Calculated properties

harmonic transition-state theory on optB88-vdW//rev-vdW-DF2 predicts that the reaction Ru(CH2CHCHCH2)(PhEt)* → Ru(CH2CHCHCH2)* + PhEt* on Ru(0001) precovered with 7.5 NH per nm² (1.59 nm² cell, PhEt: ethylbenzene) (remark: the same calculation in rev-vdW-DF2 missed its lab check on clean surfaces' barriers; the layer has a lower arrangement that the search missed; the saddle has no imaginary mode on a rigid slab; may be too fast, as any rise to the separated fragments isn't counted) has a decadic logarithm of the reactive sticking coefficient at 300 °C in the absence of blocking by the layer of 0.0.

PBEsol on HSE06 geometries predicts that a vanadium substitutional on Hf in zircon-type HfSiO₄ (charge 0, spin 1/2, about D2d symmetry, nucleus: V with 8 O at 2.05 to 2.17 Å, part of the defect and with the most spin) (remark: not checked against measurements) has an eQV_zz/h (⁵¹V) of -11.8 MHz.

r²SCAN+rVV10 predicts that a shorted capacitor of tetragonal (P4mm) PbTiO3 (001) between Au(001) electrodes (17 cation planes thick, ending in PbO, fcc Au strained to fit the film, abrupt single-domain model) (remark: this method missed its lab check; the electrode is strained by up to 5.7%; includes any change in the interface's bonding) has a change in electron barrier height on polarisation reversal (pointing away from the electrode minus towards it) of 1.12 eV and an effective screening length λ_eff of 0.075 angstrom.

binary-encounter-Bethe (BEB) theory on G0W0 levels//ωB97X-D3(BJ) predicts that gaseous ZrOF (name: fluorooxozirconium) (remark: not checked against measurements) has a total electron-impact ionization cross section at 8 eV of 0.150 Å², a total electron-impact ionization cross section at 10 eV of 0.558 Å², a total electron-impact ionization cross section at 12 eV of 0.962 Å², a total electron-impact ionization cross section at 15 eV of 1.93 Å², a total electron-impact ionization cross section at 20 eV of 3.57 Å² and a total electron-impact ionization cross section at 30 eV of 5.58 Å².

HSE06 ΔSCF on r²SCAN+rVV10 geometries predicts that an F atom (bonded to Cl; F-Cl 1.70 Å) of intact adsorbed ClF3 on amorphous HfO2 with 6.7 F per nm² (coverage 0.84 per nm²) (remark: its lab check passed, but had no case like this; one small patch, and a learned potential made the glass; the surface is metastable, as it has a lower form; partly dissociated, with a bond stretched by over 18%; at best metastable, as a reacted form is lower; less sure, as electrons probably drifted into a level that the hole pulls down) has a F 1s core-level binding energy (CLBE, from the surface's pre-adsorption vacuum level, aligned to one measured peak) of 690.53 eV.

DFT-r2SCAN gives the Ni_B defect in HfB₂ (#191) (chemical potentials bounded by the elemental phases or spontaneous vacancy formation, competing compounds not considered) (remark: not checked against measurements; may not be converged with the cell's size) a Ni impurity formation energy in the Hf-rich limit, referenced to bulk Ni of 0.20 eV and a Ni impurity formation energy in the B-rich limit, referenced to bulk Ni of 1.80 eV.

rev-vdW-DF2 gives HCHO* decomposition to CH₂* + O* over Mo(110) in the presence of coadsorbed ethylcyclopentadienyl (EtCp) at 2.3 nm⁻² (surface cell area 1.75 nm²) (remark: this method missed its lab check on clean surfaces' barriers) a transition-state energy relative to the adsorbed reactant of 0.48 eV and a reverse activation energy relative to the separately adsorbed products of 1.98 eV.

HSE06+D3(BJ)//r²SCAN+rVV10 gives a lone Zr adatom on bare anatase TiO₂(101) (remark: the same calculation in r2SCAN+rVV10 missed its lab check on metal adatoms; the adatom is metastable, as it's lower once it enters or rearranges the surface; the program warned about an electronic state) an E_ads (vs. isolated atom, negative = bound) of -5.618 eV.

r²SCAN + T-matrix gives the Er_Si defect in 3C-SiC (net charge -1 e) (remark: not checked against measurements; the defect's scattering is probably a little low; a charged defect's resonance can depend on the cell's size) a lowest resonant phonon-scattering frequency, sharp or broad, from the scattering phase shifts of 3.3 THz.

DFT-r2SCAN predicts that the Rh_C defect in WC (#187) has a net Bader charge of rhodium of -0.71 e, a μ(Rh) of 0 μB, a trace of the relaxation volume tensor of 14.0 Å³, a shortest Rh-W interatomic distance of 2.30 angstrom and a shortest Rh-C interatomic distance of 2.48 angstrom.

DFT-PBEsol predicts that the band of the S-H stretch of weakly hydrogen-bonded SH2 bonded to Zn (one mode per cell) at the reacting site after the step S-H* + HfCl4 → S-HfCl3* + HCl on zinc-blende ZnS(110) slab bearing two intact H₂S, one SH and one H for every three surface Zn atoms (cell area 1.2 nm²) (remark: not checked against measurements; the product may have lower forms) has an IR intensity per cell from the dynamic dipole normal to the surface of 2.4 km/mol.

r²SCAN-D4/SMD//B3LYP-D4 predicts that the aqueous cleavage of the Zn-O bond of Zn(OH)(H2O)2-OZn(OH)(H2O)2 (a cluster model of an oxide of In, Ga, Zn or Sn, such as IGZO or ITO) by HF with H3O⁺ (reactants plus 3 explicit H2O, preformed etchant complex conc. 1 M, incoming group attaches to the metal first) (remark: this method missed its lab check; includes the metal's uptake of water; the metal may hold too few waters; forms with a further bridge, which can be much lower, were left out) has a free energy at 25 °C of the intermediate with the bond unbroken and a new non-aqua ligand on the metal centre, relative to the isolated reactants of -104.9 kJ/mol.

DFT-r2SCAN predicts that a Ga atom (bonded to 4 O; 2.78 Å from the defect) at an O vacancy with one H 2.9 Å away (charge -1; as H on metal; the missing O was bonded to 3 In; the metals nearest to the vacant site are In at 1.9 Å, In at 1.9 Å, In at 2.0 Å, Zn at 2.9 Å and Ga at 3.5 Å) in InGaZnO₄ (amorphous, quench rate = 3 K/ps) (remark: not checked against measurements; a learned potential made the glass; metals trap two of the electrons, and in HSE06 such forms are almost never as stable as charge +1; includes a lasting rearrangement of the glass; without the cell's charged background, about 0.2 eV higher per unit of positive charge; with the core hole its sign may differ) has a Ga 1s binding energy shift without final-state effects, relative to the Ga average in the defect-free film of 0.49 eV and an initial-state ΔBE(Ga 1s) vs. the same atom without the defect of -0.15 eV.

r²SCAN+rVV10 predicts that the band of the twist of CH2 bonded to C and Ru (mixed with the rock of CH3 bonded to C; rock of CH2 bonded to C and Ru; one mode per cell) at the reacting site after the step Ru(dmbd)(CO)3 → Ru(dmbd)(CO)2* + CO (dmbd = 2,3-dimethylbutadiene) on hydroxylated α-Al2O3(0001), with 15.3 bridging OH per nm² (1.4 nm² cell) (remark: such values missed their lab check in r2SCAN+rVV10; the product may have lower forms) has a harmonic vibrational frequency of 1035 1/cm.

PBEsol ΔSCF on r²SCAN+rVV10 geometries predicts that a Si atom (bonded to 3 Cl, and to Ta of the surface) of intact adsorbed Si2Cl6 on structurally distorted (100)-oriented cubic TaN with a bare surface (coverage = 0.65/nm2) (remark: not checked against measurements; the thin slab distorts; the surface is metastable, as it has a lower form; partly dissociated, with a bond stretched by over 18%; the slab is probably too thin, so it may be 0.4 eV off) has a Si 2p3/2 CLS (reference: Si bonded to 3 Cl and Si in Si₂Cl₆ gas, adsorbate-free surface WF added) of -3.61 eV.

DFT-r2SCAN gives an H atom (neighbours Zn at 1.58 Å (which has 2 O), Zn at 2.07 Å (5 O); nearest O at 2.47 and 2.55 Å) at an O vacancy holding one H (charge -1; as H on metal; the missing O was bonded to 1 In and 3 Zn; nearest metals Zn at 1.3 Å, In at 2.0 Å, Zn at 2.1 Å, Zn at 2.3 Å and Zn at 3.1 Å) in amorphous In-Zn oxide (In:Zn = 1:3) (remark: such values missed their lab check, which had only other elements; a learned potential made the glass; it may ionize in a larger cell; metals trap two of the electrons, and in HSE06 such forms are almost never as stable as charge +1) a ²H quadrupolar coupling constant (C_Q) of 0.058 MHz and an asymmetry ηQ of the quadrupole coupling tensor of 0.12.